GGA-PBEsol run on Cs2Cd2Br5Cl [I4/mmm] finished: volume = 32.1 Å³/atom
BEEF-vdW run on (010)-oriented MgHgZnTe3 surface [Cm], 6.7 Å film finished: electron affinity = 3.91 eV
GGA-PBEsol run on (110)-oriented ZrRhCuIn surface [F-43m], 11.3 Å film finished: density of states within about 0.2 eV of the Fermi level = 0.677 states/eV per atom
mTASK run on Ag2Te3Mo3O16 [C2], neutral O vacancy (site 3 of 8), 24-atom cell finished: net spin moment of the cell = 2.001 μB, largest spin moment on one atom = 0.973 μB
r²SCAN run on Sr4CaO5 [I4/m] finished: formation energy = -3.01 eV/atom
optPBE-vdW run on rock-salt HfN [Fm-3m], Au substituting for Hf, 1 in 27 finished: substitution energy = 5.93 eV
PET-OMat-S (machine-learned potential) run on Zr2Ta2MoC5 [Imm2] finished: shear modulus (Hill average) = 176.8 GPa, Young's modulus (Hill average) = 437.4 GPa, Poisson's ratio (Hill average) = 0.237, longitudinal speed of sound in a polycrystal = 7.175 km/s, transverse speed of sound in a polycrystal = 4.215 km/s, elastic Debye temperature = 613.0 K
HSE run on Pt2Pd2Sn [C2/m], (110) surface, 10.2 Å film (remark: doubtful: it includes the strain energy of another functional's geometry) finished: surface energy = 1.69 J/m2
HSE run on Na3Ba3AsSb2 [P-62m] finished: calculated band gap = 1.26 eV
vdW-DF-cx run on (010)-oriented V3Cr surface [Immm], 4.1 Å film finished: work function = 4.30 eV
HSE03 run on Fe2PtPd [P2/m], Au incorporated on the Pt sublattice, 1 in 8 finished: density of states within about 0.4 eV of the Fermi level = 0.424 states/eV per atom, spin polarisation near the Fermi level = -56.94 %, net spin moment of the cell = 57.76 μB, largest spin moment on one atom = 3.438 μB
optPBE-vdW run on SnGe6STe6 [Cm], neutral vacant Te site (site 5 of 6), 42-atom cell, from the pure elements (remark: doubtful: it includes the strain energy of another functional's geometry) finished: formation energy = 1.87 eV
HSE run on (010)-oriented strontium tungstate surface [P2/c], 11.6 Å film finished: ionization potential = 7.98 eV
HSEsol run on (010)-oriented osmium ditelluride surface [Pnnm], 16.0 Å film finished: calculated smallest direct gap = 0.562 eV
DFT-LDA run on Cd2Zn5S6Te [R3m], neutral vacant Cd site (site 2 of 2), 42-atom cell, from the pure elements finished: formation energy = 2.90 eV
HSE run on (100)-oriented SrIrBN surface [P4/nmm], 16.9 Å film finished: calculated band gap = 0.00 eV
rev-vdW-DF2 run on Sb5Se8 [F-43m], (001) surface, 17.5 Å film (remark: doubtful: the cells may differ in a second way, such as a distortion that only some of them made, so their differences needn't come from the stated change) finished: work function = 4.86 eV
r²SCAN run on MgSn3PbSe5 [Cm] (remark: doubtful: the gap is so narrow that the bands may be inverted) finished: hole mass (harmonic mean over directions) = 0.138 m_e
HSE run on (110)-oriented SnSiGe2 surface [Imm2], 7.8 Å film, hydrogen-capped finished: calculated band gap = 2.19 eV
r²SCAN+D3(BJ)-ATM run on Li3Ta3O8N [P1], far pair (remark: doubtful: the reference from which the result counts may be unsound) finished: interaction energy of the pair (negative for attraction) = -0.013 eV
r²SCAN run on YCdAl [Cmcm] finished: density of states within about 0.4 eV of the Fermi level = 0.558 states/eV per atom
HSE run on Rb2PdBrCl2I [Amm2] finished: density = 3.527 g/cm³, mean distance to the nearest neighbour = 2.695 Å, lattice constant a = 4.579 Å, lattice constant b = 11.54 Å, lattice constant c = 9.895 Å, mean distance from Cl to its nearest neighbour = 2.313 Å
r²SCAN+D3(BJ) run on ZnSe [P42/mnm], (110) surface, 12.1 Å film (remark: doubtful: the cell's symmetry or starting geometry may have kept it from a lower structure) finished: calculated band gap = 0.00 eV [measured: bulk ZnSe (phase not stated): band gap 2.7 eV (300 K, direct; zincblende and wurtzite not distinguished)]
GGA-PBEsol run on La2PdAs2 [P6_3/mmc] finished: density of states within about 0.4 eV of the Fermi level = 0.266 states/eV per atom